Compound	Case	Functional	Remark	Result
isolated system of one neutral beryllium atom and one neutral aluminum atom	lowest-energy electronic solution found, vs. two non-interacting atoms	scalar-relativistic r2SCAN	not checked against measurements	interatomic potential at 0.25 Å 857.9 eV; interatomic potential at 0.3 Å 612.7 eV; interatomic potential at 0.35 Å 446.2 eV; interatomic potential at 0.4 Å 328.3 eV; interatomic potential at 0.45 Å 243.8 eV; interatomic potential at 0.5 Å 183.0 eV
an isolated pair of neutral Cl and Ti atoms	lowest electronic state found, relative to the separate atoms	scalar-relativistic MP2	not checked against measurements	interatomic potential at 1.1 Å 48.44 eV; interatomic potential at 1.2 Å 31.32 eV; interatomic potential at 1.3 Å 19.35 eV; interatomic potential at 1.4 Å 11.21 eV; interatomic potential at 1.5 Å 5.809 eV; interatomic potential at 1.8 Å -1.910 eV